ZrO₂ (polar orthorhombic, No. 29) doped with Nb on 6.25% of cation sites and N on 3.12% of anion sites, 0 GPa, one Zr₃₀Nb₂O₆₂N₂ quasirandom supercell, spatially uniform +P to −P switching, tetragonal pathway
functional: r2SCAN+rVV10
remark: not checked against measurements
switching barrier: 36.5 meV per formula unit
energy of the reversed state relative to the start, with the dopants left in place: -0.4 meV per formula unit
spontaneous polarization (half the charge switched along c): 53.0 μC/cm²

polar orthorhombic (Pca21) ZrO2 with Al on 6.25% of the cation sites and H on 3.12% of the anion sites, stress-free, one quasi-random Zr30Al2O62H2 cell, uniform polarization reversal with oxygen crossing the cation planes, through Pbcm
functional: r2SCAN+rVV10
remark: not checked against measurements
switching barrier: 135.3 meV per formula unit
energy of the reversed state relative to the start, with the dopants left in place: 35.5 meV per formula unit
spontaneous polarization (half the charge switched along c): 73.4 μC/cm²

ferroelectric orthorhombic (Pca2_1) HfO₂ with 1.56% uncompensated oxygen vacancies (per O site), (001) film, biaxial strain of 0%, Hf₃₂O₆₃ cell, homogeneous reversal via Pbcm in which oxygen passes through the cation planes
functional: LDA
remark: not checked against measurements
switching barrier: 153.7 meV per formula unit
energy of the reversed state relative to the start, with the dopants left in place: 0.1 meV per formula unit
spontaneous polarization (half the charge switched along c): 66.6 μC/cm²

polar orthorhombic (Pca21) ZrO₂ with Ga on 6.25% of the cation sites and compensating vacancies on 1.56% of the O sites, film orientation (001), +1% biaxial strain, single quasi-random Zr₃₀Ga₂O₆₃ supercell, lowest unconstrained path located for switching 32 formula units
functional: r2SCAN+rVV10
remark: not checked against measurements; the path passes a structure below both polar states
switching barrier: 18.5 meV per formula unit

Hf₀.₅Zr₀.₅O₂ in the polar orthorhombic (Pca2₁) phase with anion-site N (3.12%) and compensating vacancies on 1.56% of the O sites, (001) film, -2% biaxial strain, Hf₁₆Zr₁₆O₆₁N₂ SQS cell, homogeneous polarization switching via Pbcm with O crossing the cation planes
functional: LDA
remark: not checked against measurements
switching barrier: 141.8 meV per formula unit
energy of the reversed state relative to the start, with the dopants left in place: 17.1 meV per formula unit
spontaneous polarization (half the charge switched along c): 67.5 μC/cm²

Mg and Zr co-doped wurtzite AlN (8.33% and 8.33% of cation sites, respectively), film orientation (0001), biaxial strain 0%, one Al₄₀Mg₄Zr₄N₄₈ SQS, switching path: uniform, via layered hexagonal
functional: PBEsol
remark: not checked against measurements
switching barrier: 288.0 meV per formula unit
energy of the reversed state relative to the start, with the dopants left in place: 3.6 meV per formula unit
spontaneous polarization (half the charge switched along c): 122.5 μC/cm²

polar o-ZrO₂ co-doped on the cation sublattice with Ge (3.12%) and Ti (3.12%), stress-free, one Zr₃₀GeTiO₆₄ SQS, homogeneous ferroelectric reversal, oxygen shifting across the cation planes via the Pbcm phase
functional: r2SCAN
remark: not checked against measurements
switching barrier: 145.7 meV per formula unit
energy of the reversed state relative to the start, with the dopants left in place: 0.4 meV per formula unit
spontaneous polarization (half the charge switched along c): 74.9 μC/cm²

polar orthorhombic (Pca21) ZrO₂ with Be on 3.12% of the cation sites and compensating vacancies on 1.56% of the O sites, film orientation (111), 0% biaxial strain, single quasi-random Zr₃₁BeO₆₃ supercell, lowest unconstrained path located for switching 32 formula units
functional: r2SCAN+rVV10
remark: not checked against measurements
switching barrier: 20.9 meV per formula unit

polar orthorhombic (Pca21) Hf0.5Zr0.5O2 with Y on 12.5% of the cation sites and compensating vacancies on 3.12% of the O sites, (111) film at +2% biaxial strain, one quasi-random Hf14Zr14Y4O62 cell, lowest unconstrained path found for polarization reversal in 32 formula units
functional: PBEsol
remark: not checked against measurements; the polar phase is strongly distorted
switching barrier: 43.3 meV per formula unit

wurtzite-type GaN with iron substituted on 4.17% of the cation sites, fully relaxed, one Ga₄₆Fe₂N₄₈ SQS, lowest unconstrained polarization switching pathway found for 48 f.u.
functional: HSE06 on r2SCAN+rVV10 geometries
remark: not checked against measurements
switching barrier: 113.7 meV per formula unit

ZrO₂ in the polar orthorhombic Pca2_1 structure with S substituted on 6.25% of the anion sites, no applied stress, Zr₃₂O₆₀S₄ supercell, polarization reversed uniformly by way of the tetragonal phase
functional: HSE06 on r2SCAN+rVV10 geometries
remark: not checked against measurements; the tetragonal structure is distorted
switching barrier: 95.5 meV per formula unit

polar orthorhombic (Pca21) Hf₀.₂₅Zr₀.₇₅O₂ with Ca on 3.12% of the cation sites and compensating vacancies on 1.56% of the O sites, stress-free, one SQS (Zr₂₄Hf₇CaO₆₃), homogeneous switching, polar layers become spacers and spacers become polar
functional: r2SCAN+rVV10
remark: not checked against measurements
switching barrier: 46.3 meV per formula unit
energy of the reversed state relative to the start, with the dopants left in place: 16.7 meV per formula unit
spontaneous polarization (half the charge switched along c): 49.3 μC/cm²